amorphous InGaZnO4 (cooled at 270 K/ps), Ga atom (bonded to 4 O; 2.52 Å from the defect) at an O vacancy (charge +2; the missing O was bonded to 1 Ga and 2 Zn; nearest metals Zn at 2.2 Å, Zn at 2.4 Å, Ga at 2.5 Å, Ga at 2.7 Å and Ga at 2.7 Å) by r2SCAN meta-GGA (remark: such values missed their lab check; a learned potential made the glass; includes a lasting rearrangement of the glass) -> quadrupole coupling C_Q of ⁷¹Ga 26.6 MHz, field-gradient asymmetry η 0.01
Ga2O3 in the amorphous state, Ga atom (neighbours O at 1.87, 2.01, 2.04 and 2.05 Å; H at 1.52 Å; nearest metal Ga at 3.10 Å; 1.52 Å from the defect) at an O vacancy holding two H (charge 0; as two H on metals; the missing O was bonded to 3 Ga; nearest metals Ga at 1.8 Å, Ga at 1.8 Å, Ga at 2.5 Å, Ga at 3.1 Å and Ga at 3.5 Å) by LAK on r2SCAN geometries (remark: such values missed their lab check; a learned potential made the glass) -> quadrupole coupling C_Q of ⁷¹Ga -40.6 MHz, field-gradient asymmetry η 0.47